DFT results

Calculations on Ba2Au15In2 (R-3m) with r²SCAN yield a field gradient Vzz (Ba) of 6.14 ×10²¹ V/m², a field gradient's asymmetry (Ba) of 0.00, a quadrupole coupling size (Ba) of 35.0 MHz, a highest NQR line (Ba) of 17.5 MHz, a field gradient Vzz (In) of -10.6 ×10²¹ V/m² and a field gradient's asymmetry (In) of 0.00.
With r²SCAN, we obtain for Ti2VPd8 (C2/m) a field gradient Vzz (Ti) of 0.62 ×10²¹ V/m², a field gradient's asymmetry (Ti) of 0.91, a quadrupole coupling size (Ti) of 3.70 MHz, a highest NQR line (Ti) of 0.723 MHz, a field gradient Vzz (V) of -0.65 ×10²¹ V/m² and a field gradient's asymmetry (V) of 0.78.
Calculations on CoNi2Sb6 (P-31m) with r²SCAN yield a field gradient Vzz (Co) of -3.03 ×10²¹ V/m², a field gradient's asymmetry (Co) of 0.00, a quadrupole coupling size (Co) of 30.8 MHz, a highest NQR line (Co) of 6.59 MHz, a field gradient Vzz (Ni) of 1.17 ×10²¹ V/m² and a field gradient's asymmetry (Ni) of 0.00.
With r²SCAN, we obtain for CaNi2Zn3 (P6/mmm) a field gradient Vzz (Ca) of 5.18 ×10²¹ V/m², a field gradient's asymmetry (Ca) of 0.00, a quadrupole coupling size (Ca) of 5.11 MHz, a highest NQR line (Ca) of 1.09 MHz, a field gradient Vzz (Ni) of 2.46 ×10²¹ V/m² and a field gradient's asymmetry (Ni) of 0.00.
Calculations on Rb3Sr2PaTe6 (C2/m) with r2SCAN+rVV10 yield a field gradient Vzz (Sr) of 1.17 ×10²¹ V/m², a field gradient's asymmetry (Sr) of 0.26, a quadrupole coupling size (Sr) of 8.62 MHz, a highest NQR line (Sr) of 1.43 MHz, a field gradient Vzz (Pa) of 0.41 ×10²¹ V/m² and a field gradient's asymmetry (Pa) of 0.58.
With r²SCAN, we obtain for Ac2MgSnO6 (P21/c) a field gradient Vzz (Mg) of -0.157 ×10²¹ V/m², a field gradient's asymmetry (Mg) of 0.35, a quadrupole coupling size (Mg) of 0.757 MHz, a highest NQR line (Mg) of 0.222 MHz, a field gradient Vzz (Ac) of -22.7 ×10²¹ V/m² and a field gradient's asymmetry (Ac) of 0.15.
Calculations on CaGeF4 (Amm2) with r²SCAN yield a field gradient Vzz (Ca) of 0.56 ×10²¹ V/m², a field gradient's asymmetry (Ca) of 0.76, a quadrupole coupling size (Ca) of 0.549 MHz, a highest NQR line (Ca) of 0.110 MHz, a field gradient Vzz (Ge) of -2.12 ×10²¹ V/m² and a field gradient's asymmetry (Ge) of 0.50.
Calculations on Tl2AsOF5 (I4mm) with r2SCAN+rVV10 yield a field gradient Vzz (O) of 14.5 ×10²¹ V/m², a field gradient's asymmetry (O) of 0.00, a quadrupole coupling size (O) of 8.96 MHz and a highest NQR line (O) of 2.69 MHz.